First-principles data

1. copper tantalum vanadium telluride Cu6TaVTe8 (#115), +1% biaxial strain in the (110) plane: HSE06 a-axis length 8.494 Å, c 6.048 Å, density ρ 6.218 g cm⁻³, mean nearest-neighbour (NN) spacing 2.580 Å, smallest first-neighbour distance of tantalum 2.638 Å, maximum first-shell bond length around tantalum 3.024 Å
2. manganese cobalt germanide MnCoGe (#189): PBEsol a-axis length 6.090 Å, density ρ 8.282 g cm⁻³, mean nearest-neighbour (NN) spacing 2.388 Å
3. Co3GaAl2In (C2/m): PBEsol a-axis length 5.788 Å, lattice constant b 8.253 Å, c 4.888 Å, density ρ 7.150 g cm⁻³, mean nearest-neighbour (NN) spacing 2.455 Å, β angle of the conventional unit cell 124.3 deg
4. Zr-Ag-Ni-In compound Zr2AgNi3In2 (#115), -3% uniaxial strain along [001]: r2SCAN a-axis length 4.545 Å, c 6.315 Å, density ρ 8.862 g cm⁻³, mean nearest-neighbour (NN) spacing 2.733 Å, smallest first-neighbour distance of nickel 2.699 Å, maximum first-shell bond length around nickel 3.214 Å
5. Rb4Te3Se (Pm), -3% biaxial strain in the (001) plane: HSE06 a-axis length 5.788 Å, lattice constant b 4.679 Å, c 11.30 Å, density ρ 4.362 g cm⁻³, mean nearest-neighbour (NN) spacing 3.148 Å, smallest first-neighbour distance of rubidium 3.499 Å
6. Co-Sn compound Co2Sn3 (#116): PBEsol a-axis length 6.029 Å, c 9.628 Å, density ρ 8.997 g cm⁻³, mean nearest-neighbour (NN) spacing 2.524 Å, smallest first-neighbour distance of cobalt 2.517 Å, maximum first-shell bond length around cobalt 2.680 Å
7. Ta-W-Ti compound Ta3W3Ti2 (#71), at 4 GPa: r2SCAN a-axis length 3.215 Å, lattice constant b 4.508 Å, c 18.26 Å, density ρ 14.94 g cm⁻³, mean nearest-neighbour (NN) spacing 2.718 Å, smallest first-neighbour distance of titanium 2.669 Å
8. HfSeTaTe3 (#6): r2SCAN+rVV10 a-axis length 6.529 Å, lattice constant b 3.762 Å, c 6.722 Å, density ρ 8.260 g cm⁻³, mean nearest-neighbour (NN) spacing 2.719 Å, β angle of the conventional unit cell 90.51 deg
9. Ir-Cu compound IrCu5 (#155): r2SCAN a-axis length 4.451 Å, c 12.67 Å, density ρ 11.69 g cm⁻³, mean nearest-neighbour (NN) spacing 2.569 Å, smallest first-neighbour distance of iridium 2.570 Å, maximum first-shell bond length around iridium 2.581 Å
10. FNa2S2V (#12): PBEsol a-axis length 5.900 Å, lattice constant b 3.395 Å, c 9.319 Å, density ρ 3.203 g cm⁻³, mean nearest-neighbour (NN) spacing 2.378 Å, β angle of the conventional unit cell 90.08 deg
11. Co4MoRhRuTa (#38), -1.5% uniaxial strain along [100]: r2SCAN a-axis length 4.115 Å, lattice constant b 5.275 Å, c 9.070 Å, density ρ 12.09 g cm⁻³, mean nearest-neighbour (NN) spacing 2.517 Å, smallest first-neighbour distance of molybdenum 2.537 Å
12. neptunium rhodium germanide NpRh2Ge2 (#139), +1% biaxial strain in the (110) plane: PBEsol a-axis length 4.057 Å, c 10.53 Å, density ρ 11.27 g cm⁻³, mean nearest-neighbour (NN) spacing 2.578 Å, smallest first-neighbour distance of neptunium 3.118 Å, maximum first-shell bond length around neptunium 3.323 Å
13. 1T-titanium ditelluride, -1% biaxial strain in the (11-20) plane: r2SCAN+D3(BJ) a-axis length 3.753 Å, c 6.492 Å, density ρ 6.311 g cm⁻³, mean nearest-neighbour (NN) spacing 2.748 Å, smallest first-neighbour distance of titanium 2.748 Å, maximum first-shell bond length around titanium 2.759 Å [experiment: unstrained TiTe2 (CdI2 type, P-3m1): a = 3.8 Å, density = 6.26 g/cm³ (X-ray diffraction)]
14. Nb-Pt compound Nb7Pt (#139): r2SCAN a-axis length 4.621 Å, c 13.13 Å, density ρ 10.01 g cm⁻³, mean nearest-neighbour (NN) spacing 2.811 Å
15. AgB2CuSe4 (#82), +1.5% biaxial strain in the (001) plane: HSE06 a-axis length 5.624 Å, c 9.232 Å, density ρ 5.788 g cm⁻³, mean nearest-neighbour (NN) spacing 2.199 Å, smallest first-neighbour distance of copper 2.506 Å, maximum first-shell bond length around copper 2.506 Å
16. strontium indium oxide Sr7In3O2 (#65): r2SCAN a-axis length 5.129 Å, lattice constant b 25.47 Å, c 5.267 Å, density ρ 4.777 g cm⁻³, mean nearest-neighbour (NN) spacing 2.781 Å, smallest first-neighbour distance of indium 3.339 Å
17. AsBiSb2Sn2Zn2 (#1), -2.4% uniaxial strain along [001]: PBEsol a-axis length 6.214 Å, lattice constant b 6.264 Å, c 7.449 Å, density ρ 6.232 g cm⁻³, mean nearest-neighbour (NN) spacing 2.569 Å, smallest first-neighbour distance of tin 2.646 Å
18. potassium rhenium fluoride KReF6 (#225): PBEsol a-axis length 9.016 Å, density ρ 3.075 g cm⁻³, mean nearest-neighbour (NN) spacing 1.981 Å, smallest first-neighbour distance of fluorine 1.890 Å, maximum first-shell bond length around fluorine 1.890 Å
19. ZrNb4 (C2/m): r2SCAN a-axis length 13.96 Å, lattice constant b 4.657 Å, c 2.933 Å, density ρ 8.132 g cm⁻³, mean nearest-neighbour (NN) spacing 2.854 Å, β angle of the conventional unit cell 97.69 deg
20. Ti-Os-Fe-Al compound TiOsFeAl (#216): PBEsol a-axis length 5.939 Å, density ρ 10.18 g cm⁻³, mean nearest-neighbour (NN) spacing 2.572 Å, smallest first-neighbour distance of osmium 2.572 Å, maximum first-shell bond length around osmium 2.572 Å
21. Al6BiGa2P6Sb (#8), at 1.5 GPa: r2SCAN a-axis length 27.14 Å, lattice constant b 3.958 Å, c 6.856 Å, density ρ 3.812 g cm⁻³, mean nearest-neighbour (NN) spacing 2.395 Å, smallest first-neighbour distance of phosphorus 2.348 Å
22. Fe-Co-Pd-Ni compound Fe3Co3PdNi5 (#25), at 4 GPa: PBEsol a-axis length 3.512 Å, lattice constant b 3.548 Å, c 10.48 Å, density ρ 9.463 g cm⁻³, mean nearest-neighbour (NN) spacing 2.452 Å, smallest first-neighbour distance of cobalt 2.434 Å
23. Ca4RhGa3 (Pmm2): r2SCAN a-axis length 4.274 Å, lattice constant b 4.286 Å, c 11.04 Å, density ρ 3.880 g cm⁻³, mean nearest-neighbour (NN) spacing 2.810 Å, smallest first-neighbour distance of calcium 2.985 Å
24. cadmium mercury zinc telluride CdHgZn2Te4 (#6), Pm order with 46% unlike pairs: HSE06 a-axis length 6.353 Å, lattice constant b 4.481 Å, c 8.992 Å, density ρ 6.189 g cm⁻³, mean nearest-neighbour (NN) spacing 2.701 Å